ωB97M-V/SMD//B3LYP-D4 predicts that the fourth transition state in the aqueous cleavage of the Si-O bond of Si(OSiH3)F2-OSiH3 (a cluster model of SiO2) by water (helped by HF) (3 further explicit waters, etchant at 1 mol/L, associative path; at this point: Si-O breaks) has a Si-O Wiberg bond order (bond to the leaving group) of 0.21, an intrinsic atomic orbital charge on the central Si of 2.00 e and an intrinsic atomic orbital charge on the leaving O of -0.87 e.
ωB97M-V/SMD//B3LYP-D4 predicts that the second intermediate in the aqueous cleavage of the Si-O bond of SiF3-OSO2OH (a cluster model of SiO2 in sulfuric acid) by HF2⁻ (3 further explicit waters, etchant at 1 mol/L, associative path; at this point: adduct) has a Si-O Wiberg bond order (bond to the leaving group) of 0.47, an intrinsic atomic orbital charge on the central Si of 1.99 e and an intrinsic atomic orbital charge on the leaving O of -0.95 e.
ωB97M-V/SMD//B3LYP-D4 predicts that the first intermediate species in the mechanism by which NH2O⁻ splits the Si–O linkage of SiF3–OSiH3 (a molecular cluster model of SiO2) in water (3 further explicit waters, etchant at 1 mol/L, associative path; at this point: adduct) has a Si-O Wiberg bond order (bond to the leaving group) of 0.69, an intrinsic atomic orbital charge on the central Si of 2.00 e, an intrinsic atomic orbital charge on the leaving O of -1.03 e and a Si-N Wiberg bond order (new bond) of 0.45.
ωB97M-V/SMD//B3LYP-D4 gives the third transition state of the Si-O cleavage reaction in the aqueous etching of SiO2 by HF (modeled with the Si(OSiH3)(OH)2-OSiH3 cluster) (1 further explicit water, etchant at 1 mol/L, associative path; at this point: Si-O breaks) a Si-O Wiberg bond order (bond to the leaving group) of 0.20, an intrinsic atomic orbital charge on the central Si of 1.96 e and an intrinsic atomic orbital charge on the leaving O of -0.87 e.
ωB97M-V/SMD//B3LYP-D4 predicts that the fourth transition state in the aqueous cleavage of the Si-O bond of SiF3-OGe(OH)3 (a cluster model of SiGe's oxide) by F⁻ (3 further explicit waters, etchant at 1 mol/L, associative path; at this point: Si-O breaks) has a Si-O Wiberg bond order (bond to the leaving group) of 0.11, an intrinsic atomic orbital charge on the central Si of 2.02 e and an intrinsic atomic orbital charge on the leaving O of -0.85 e.
ωB97M-V/SMD//B3LYP-D4 predicts that the transition state in the aqueous cleavage of the Si-O bond of Si(CH3)2(OH)-OSiH3 (a cluster model of a low-k organosilicate) by HF with H3O⁺ (3 further explicit waters, etchant at 1 mol/L, its parts already together, direct path with no adduct; at this point: Si-F forms, Si-O breaks and 3 H transfers) has a Si-O Wiberg bond order (bond to the leaving group) of 0.49, an intrinsic atomic orbital charge on the central Si of 1.69 e, an intrinsic atomic orbital charge on the leaving O of -0.95 e and a Si-F Wiberg bond order (forming bond) of 0.27.
ωB97M-V/SMD//B3LYP-D4 predicts that the first transition state in the aqueous cleavage of the Si-O bond of Si(OSiH3)(OH)2-OSiH3 (a cluster model of SiO2) by OH⁻ with N(CH3)4⁺ (3 further explicit waters, etchant at 1 mol/L, its parts already together, associative path; at this point: Si-O forms and H transfer) has a Si-O Wiberg bond order (bond to the leaving group) of 0.68, an intrinsic atomic orbital charge on the central Si of 1.88 e, an intrinsic atomic orbital charge on the leaving O of -1.01 e and a Si-O Wiberg bond order (forming bond) of 0.20.
ωB97M-V/SMD//B3LYP-D4 gives the second intermediate in the aqueous cleavage of the Si-O bond of Si(OH)3-OH by acetic acid (3 further explicit waters, etchant at 1 mol/L, associative path; at this point: adduct) a Si-O Wiberg bond order (bond to the leaving group) of 0.43, an intrinsic atomic orbital charge on the central Si of 1.88 e and an intrinsic atomic orbital charge on the leaving O of -0.72 e.
ωB97M-V/SMD//B3LYP-D4 gives the second transition state in the aqueous cleavage of the Si-O bond of Si(OSiH3)(OH)2-OSiH3 (a cluster model of SiO2) by F⁻ with NH4⁺ (3 further explicit waters, etchant at 1 mol/L, its parts already together, associative path; at this point: Si-O breaks) a Si-O Wiberg bond order (bond to the leaving group) of 0.21, an intrinsic atomic orbital charge on the central Si of 1.94 e and an intrinsic atomic orbital charge on the leaving O of -1.04 e.
ωB97M-V/SMD//B3LYP-D4 gives the SiO2 cluster model Si(OH)3-OSi(OH)3 at the first transition state of its H3PO4-facilitated Si–O hydrolysis in water (3 further explicit waters, etchant at 1 mol/L, associative path; at this point: Si-O forms) a Si-O Wiberg bond order (bond to the leaving group) of 0.70, an intrinsic atomic orbital charge on the central Si of 1.91 e, an intrinsic atomic orbital charge on the leaving O of -1.02 e and a Si-O Wiberg bond order (forming bond) of 0.22.
ωB97M-V/SMD//B3LYP-D4 predicts that the intermediate in the aqueous cleavage of the Si-O bond of Si(OSiH3)2(CH3)-OSiH3 (a cluster model of a low-k organosilicate) by NH2OH (by its O) (3 further explicit waters, etchant at 1 mol/L, associative path; at this point: adduct) has a Si-O Wiberg bond order (bond to the leaving group) of 0.65, an intrinsic atomic orbital charge on the central Si of 1.75 e and an intrinsic atomic orbital charge on the leaving O of -0.99 e.
ωB97M-V/SMD//B3LYP-D4 predicts that the intermediate in the aqueous cleavage of the Si-O bond of Si(NHSiH3)(OSiH3)(OH)-OSiH3 (a cluster model of silicon oxynitride) by OH⁻ (3 further explicit waters, etchant at 1 mol/L, associative path; at this point: adduct) has a Si-O Wiberg bond order (bond to the leaving group) of 0.51, an intrinsic atomic orbital charge on the central Si of 1.81 e and an intrinsic atomic orbital charge on the leaving O of -1.02 e.